| crystal | space group | case | method | result |
|---|---|---|---|---|
| Ca$_3$YNi$_8$ | Cm | neutral antisite Y on the Ca sublattice (Y$_{\mathrm{Ca}}$) (next to 3 Ca, 12 Ni and 1 Y), 36-atom host supercell | r2SCAN | DOS near E$_F$ (about ±0.4 eV) 0.809 states/eV per atom |
| BaAu$_2$SnS$_4$ | I222 | (010) surface, film 11.5 angstroms in thickness | SevenNet-l3i5 (machine-learned potential) | surface energy per unit area 0.04 J m-2 |